Simulation summary

- Ta2Nb3VGe4 (Amm2, orthorhombic): DFT (PBEsol) volume per atom 16 Å3/atom
- Ti8N4O (P-4m2, tetragonal), neutral titanium monovacancy (V_Ti) (next to 3 N and 1 O), 26-atom supercell: HSE06 hybrid DFT (remark: doubtful: the average over energy may be far from the value at the Fermi level itself, and can even change the other way) density of electronic states g(E) within roughly 0.4 eV on either side of the Fermi level 0.390 states/eV per atom
- MgZn2Al3Sb3Te3 (Cm): PET-OMat-S+D3(BJ) (machine-learned potential) formation enthalpy -0.3 eV per atom
- Hf2PtSe4Te2 (Cm, monoclinic): r2SCAN+D3(BJ) direction-averaged hole mass mh (harmonic mean) 0.246 m_0
- Ni8Sb (I4/mmm, tetragonal): DFT (PBEsol) lowest zone-centre optic mode frequency (negative when imaginary) 144.2 cm^-1
- CsYMnBr6 (P312, trigonal), (11-20) surface plane, 14.0 Å slab: r2SCAN meta-GGA electron affinity χ 3.2 eV
- K2Li2HfSe4 (C2/m, monoclinic), neutral potassium monovacancy (V_K), vs. pure elements, 27 atoms/cell: DFT (PBEsol) formation energy 2.9 eV
- Cd4ZnS5 (Imm2, orthorhombic): HSEsol calculated band gap 2.1 eV
- orthorhombic perovskite ZnGeO3, phosphorus atom occupying a zinc lattice site (P_Zn), dopant: P, 12.5%: r2SCAN meta-GGA unit-cell parameter a 5.187 Å, unit-cell parameter b 7.360 Å, lattice constant c 5.021 Å, average bond length at the dopant site (4 nearest neighbors) 1.938 Å, ΔV/V (per-atom volumes) 3.389 %
- MoO3-II (P21/m, monoclinic), zinc atom occupying a molybdenum lattice site (Zn_Mo), dopant: Zn, 12.5%: HSE06 hybrid DFT calculated HOMO-LUMO gap 1.538 eV, net spin magnetisation per cell 4 Bohr magnetons, highest spin moment of any atom 1.652 Bohr magnetons
- Ag2RuBr6 (R-3), sheet, 2 layers: r2SCAN+D3(BJ) cleavage energy 0.3 J m⁻²
- CsRbHCl (R3m): PBEsol+D3(BJ) electron band mass 0.49 m_0